CeAlSi (I41md)
functional: PBE
total magnetic moment per atom: 0.31 μB/atom

Na3(CO3)F (R32)
functional: r2SCAN
total magnetic moment per atom: 0.00 μB/atom

NaAu3Hf3O8 (#166)
functional: r2SCAN
total magnetic moment per atom: 0.00 μB/atom

LuYCl6 (#38)
functional: r²SCAN+rVV10
total magnetic moment per atom: 0.00 μB/atom

CsCrCl3 (Pm-3m)
functional: r²SCAN+U+rVV10
total magnetic moment per atom: 0.80 μB/atom

Rb3AuSn2O3 (#164)
functional: vdW-DF3-opt2
total magnetic moment per atom: 0.00 μB/atom

K2PdCl4 (#123)
functional: r2SCAN
total magnetic moment per atom: 0.00 μB/atom

BaMgO2 (#152)
functional: r2SCAN
total magnetic moment per atom: 0.00 μB/atom

TlAgOF2 (#63)
functional: r2SCAN
total magnetic moment per atom: 0.00 μB/atom

RbNa2Zn3As3 (#129)
functional: r2SCAN
total magnetic moment per atom: 0.00 μB/atom

LiCa2Mg (#221)
functional: r2SCAN
total magnetic moment per atom: 0.00 μB/atom

tetragonal BiOBr
functional: optB86b-vdW
total magnetic moment per atom: 0.00 μB/atom

Eu3Rh8B6 (#69)
functional: r2SCAN
total magnetic moment per atom: 1.19 μB/atom

ReTcCl8 (P2)
functional: r²SCAN+rVV10
total magnetic moment per atom: 0.00 μB/atom

K3Ag2AuBi2 (#12)
functional: r²SCAN+rVV10
total magnetic moment per atom: 0.00 μB/atom

VOF (P21/c)
functional: r²SCAN+rVV10
total magnetic moment per atom: 0.00 μB/atom

CaEu2H6 (#174)
functional: r²SCAN+rVV10
total magnetic moment per atom: 1.56 μB/atom

RaTiF6 (Fm-3m)
functional: HSE06
total magnetic moment per atom: 0.00 μB/atom

CsNbI4Cl2 (#119)
functional: HSEsol
total magnetic moment per atom: 0.00 μB/atom

Sb2S3 (#8)
functional: r²SCAN+rVV10
total magnetic moment per atom: 0.00 μB/atom

Gd2Ta11Os7 (#10)
functional: r2SCAN
total magnetic moment per atom: 0.70 μB/atom

HoNiC2 (Amm2)
functional: PBE
remark: 4f moments left out
total magnetic moment per atom: 0.00 μB/atom

Rb2LiDyCl6 (#87)
functional: r²SCAN+rVV10
remark: 4f moments left out
total magnetic moment per atom: 0.00 μB/atom

TlCuHfTe3 (#63)
functional: r²SCAN+rVV10
total magnetic moment per atom: 0.00 μB/atom